Calculated properties

Crystal; Space group; System; Functional; Remark; Result
dissociative electron ionisation of an isolated ZrFCl molecule into ZrF⁺, atomic chlorine and 2 outgoing electrons; -; -; ωB97M-V//ωB97X-D3(BJ); not checked against measurements; 0 K thermochemical limit for the reaction 11.88 eV
gas-phase reaction SbF2 → SbF + F; -; -; CCSD(T)//PBE0-D3(BJ); -; bond strength as the dissociation enthalpy at T = 298 K 431.2 kJ mol⁻¹
wurtzite AlN with Mg on 16.7% of the cation sites and Ti on 16.7% of the cation sites; -; (0001) film at 0% biaxial strain, one quasi-random Al32Mg8Ti8N48 cell, single domain; PBEsol; not checked against measurements; "e33 1.98 C/m²; e31 -0.63 C/m²; e15 -0.25 C/m²; substrate-clamped piezoelectric coefficient (e31,f) -1.63 C/m²"
amorphous GaZnO_x (Ga/Zn = 2/1); -; "O atom (of a hydroxyl; neighbours Ga at 1.89 Å (which has 4 O), Ga at 1.89 Å (4 O); H at 1.048 Å; 1.05 Å from the defect) at interstitial H (charge +1; as a hydroxyl; nearest metals Ga at 2.2 Å, Ga at 2.3 Å, Ga at 2.6 Å, Ga at 2.8 Å and Ga at 3.4 Å)"; LAK on r²SCAN geometries; "such values missed their lab check; a learned potential made the glass"; "electric quadrupole coupling constant C_Q of the O-17 nucleus 6.13 MHz; quadrupolar asymmetry parameter ηQ 0.14"
gaseous Co2(CO)8 in the saturated vapor over solid Co2(CO)8; -; molecular solid, space group: P21/m, formula units per primitive cell: 4; rev-vdW-DF2; "this method missed its lab check on differences between like compounds; melting and decomposition are ignored; this method overstates metal-organics' vapor pressures, on average over tenfold; this functional's sublimation energies depend on the pseudopotentials"; equilibrium mole fraction at the temperature corresponding to a vapor pressure of 1 mmHg 1
underdense amorphous InGaZnO₄ of density 5.24 g/cm³; -; "O atom (bonded to 2 In, 1 Ga and 1 Zn; 2.85 Å from the defect) at an O vacancy holding one H (charge +1; as H on metal; the missing O was bonded to 2 Ga and 1 Zn; nearest metals Ga at 1.8 Å, Ga at 2.1 Å, Zn at 2.7 Å, In at 3.6 Å and In at 3.9 Å)"; HSE06 on r²SCAN geometries; "such values missed their lab check; a learned potential made the glass"; electric quadrupole coupling constant C_Q of the O-17 nucleus 2.39 MHz
Cl on O's site in amorphous In-Ga-Zn oxide (In:Ga:Zn = 1:3:6); -; at an O site originally bonded to Ga at 1.83 Å, Zn at 2.04 Å, In at 2.13 Å; HSE06 (relaxed in HSE06); "a learned potential made the glass; not checked against measurements; one site in one model"; "ΔE_rxn of O vacancy filling (½Cl₂ reference, charge 0 → +1, EF = EC, negative when favored) -2.44 eV; ΔE_rxn of O vacancy filling (½Cl₂ reference, charge +2 → +1, EF = EC, negative when favored) -2.45 eV"
isolated HfO₂(111) slab of 5 cation planes constructed from the rhombohedral R3 phase; -; indices referred to a 5.1 × 5.1 × 5.1 Å cell, 1 F⁻ adsorbed on the positive surface and as many F substituting for O on the negative surface per 44 Å² cell; r²SCAN+rVV10; "not checked against measurements; it may have no barrier to the lower form; only metastable"; "layer-averaged bond length for cation layer 1 (layer 1 at the positive polar face) 2.105 Å; layer-averaged bond length for cation layer 2 (layer 1 at the positive polar face) 2.122 Å; layer-averaged bond length for cation layer 3 (layer 1 at the positive polar face) 2.131 Å; layer-averaged bond length for cation layer 4 (layer 1 at the positive polar face) 2.124 Å; layer-averaged bond length for cation layer 5 (layer 1 at the positive polar face) 2.101 Å"
gas-phase ion-pair formation e⁻ + SiMeBr3 → SiBr3⁻ + CH3⁺ + e⁻; -; -; B2GP-PLYP-D3(BJ)//ωB97X-D3(BJ); not checked against measurements; 0 K thermochemical limit for the reaction 10.48 eV
RuAl(110)/O/RuAl(110) sandwich (CsCl-type RuAl, 7.9 O atoms per nm²); -; written bottom/top, parallel close-packed rows; r²SCAN + Landauer transport; "this method missed its lab check on sharp joins of pure metals; an idealized interface"; "RA product 2.06 fΩ m²; electron reflection coefficient R (mean) 73.7 %; Landauer conductance per unit area 0.3573 ×10¹⁵ S/m²"
the gas-phase dissociation Zn(CH2tBu)Cl → Zn(CH2tBu) + Cl; -; -; ωB97M-V//ωB97X-D3(BJ); not checked against measurements; 0 K bond dissociation energy 4.70 eV
the gas-phase addition WOCl4 + N2H4 → W(NH2NH)(OH)Cl4; -; -; ωB97X-D3(BJ); -; "ΔSr(T = 298 K, P = 1 bar) -172.9 J/(mol K); zero-point energy difference (products minus reactants) 6.8 kJ mol⁻¹"
amorphous InGaO_x (In/Ga = 1/1); -; "Ga atom (bonded to 5 O and 1 H; to 5 O without the defect; 1.97 Å from the defect) at interstitial H (charge -1; as H on metal; nearest metals Ga at 1.6 Å, Ga at 2.0 Å, Ga at 2.8 Å, In at 3.2 Å and In at 3.2 Å)"; HSE06 on r²SCAN geometries; "such values missed their lab check; a learned potential made the glass; usually not the lowest form at this charge"; ⁷¹Ga quadrupolar coupling constant C_Q 15.8 MHz
amorphous In-Ga-Zn oxide (In:Ga:Zn = 1:3:2); -; "13 non-hydroxyl O atoms (those within 4 Å of the defect) at interstitial H (charge +1; as a hydroxyl; nearest metals Zn at 2.4 Å, In at 2.5 Å, In at 2.8 Å, Ga at 2.9 Å and Zn at 2.9 Å)"; r2SCAN; "not checked against measurements; a learned potential made the glass; without the cell's charged background, about 0.2 eV higher per unit of positive charge"; mean O 1s binding energy shift in the initial-state approximation, relative to the same atoms without the defect 0.10 eV
isolated system of one neutral tellurium atom and one neutral iridium atom; -; lowest-energy electronic solution found, head-on encounter, energy as ECM; scalar-relativistic LDA; not checked against measurements; "closest-approach distance at 300 eV 1.010 Å; closest-approach distance at 1000 eV 0.759 Å; closest-approach distance at 3000 eV 0.559 Å"
Al (aluminum); Fm3̄m, cubic; Ti on one Al site paired with F displaced from the center of a second, vacant Al site, 108 atoms in the defect-free supercell; PBEsol on rescaled r²SCAN geometries; "the same calculation in r2SCAN missed its lab check on indium's pairs in Cu and Ag; takes r2SCAN's k-mesh correction, which is too large for this functional; may include binding to the vacancy beside F; the interaction reaches far, so further shells and periodic images may matter; may not be converged with the k-mesh"; E_bind for the most energetically favourable geometry found (positive if bound) 0.125 eV